Calculated properties

| compound | symmetry | functional | result |
|---|---|---|---|
| La$_2$MgPd$_4$Ga$_3$ | P$\bar{4}$m2 | r2SCAN meta-GGA | unscreened plasma energy of free electrons 4.40 eV; least unscreened plasma energy over polarisations 3.64 eV; lowest plasmon 11.30 eV; plasmonic quality −ε1/ε2 at 633 nm 0.79; sunlight absorbed by an opaque piece 35 %; daylight through a 10 nm film 39 % |
| Sr$_3$Ag$_3$Al$_8$ | Immm | r2SCAN meta-GGA | width of hyperbolic range 0.00 eV; mean interband ε2 from 800 to 2500 nm 31 |
| CaAg$_3$Zn$_8$ | P3m1 | r2SCAN meta-GGA | electrons per atom (filled shells, Ag 4d) 9.9; band centre from the Fermi level (filled shells, Ag 4d) -5.08 eV; electrons per atom (filled shells, Zn 3d) 10; band centre from the Fermi level (filled shells, Zn 3d) -7.93 eV |
| TaVCo$_2$Sn$_2$ | Pm | r2SCAN meta-GGA | computed band gap 0.9 eV |
| VO2 | P-1 | r²SCAN+U | elastic constant (C11) 184 GPa; elastic constant (C12) 69.2 GPa; elastic constant (C13) 75.3 GPa; elastic constant (C22) 155 GPa; elastic constant (C23) 43.8 GPa; elastic constant (C33) 207 GPa |
| Au5Sn2Sb2 | C2/m | r²SCAN+rVV10 | reflectance (450 nm) 62 %; reflectance (550 nm) 63 %; reflectance (633 nm) 63 %; reflectance (650 nm) 63 % |
| Ca$_5$Cr$_3$O$_{13}$ | P1 | r²SCAN+U | volume 14 Å³ per atom |
| Y$_2$PtIn | P4/mmm | r2SCAN meta-GGA | formation energy -0.9 eV per atom |